DFT results

Calculations on a 3-atom Cu cluster on hydroxylated monoclinic HfO2(-111), with 2.3 terminal OH and 2.3 bridging OH per nm² (lowest-energy 3D or upright configuration) with r2SCAN+rVV10 yield a shortest Cu-Cu distance in the cluster of 2.31 Å, a distance to the nearest surface O atom of 1.99 Å, a total Bader charge of the cluster of 0.13 e, a net Hirshfeld spin moment of the cluster of 0.7 μ_B and an adhesion energy of the cluster to the support, without cluster relaxation energy (positive = attractive) of 3.04 eV.